With r2SCAN, we obtain for As substituting for Si at the Σ9 (221)[1-10] symmetric tilt grain boundary in diamond-cubic Si (q = +1, areal solute density of 1 per 1.33 nm²) (remark: not checked against measurements; no finite-size charge correction) a segregation energy at the preferred site with respect to the substitutional position in bulk Si (negative = exothermic) of -0.13 eV.